At the r2SCAN level, a Zn atom (neighbours O at 1.97, 2.00, 2.05 and 2.11 Å; nearest metal In at 2.98 Å; 1.86 Å from the defect) at an O vacancy (charge +2; the missing O was bonded to 1 In, 1 Ga and 2 Zn; nearest metals Zn at 1.9 Å, Ga at 2.4 Å, Zn at 2.5 Å, In at 2.6 Å and Ga at 3.4 Å) in amorphous InGaZnO4 (remark: such values missed their lab check; a learned potential made the glass; includes a lasting rearrangement of the glass) shows a ⁶⁷Zn quadrupolar coupling constant C_Q of -13.0 MHz and an electric-field-gradient (EFG) asymmetry η of 0.43.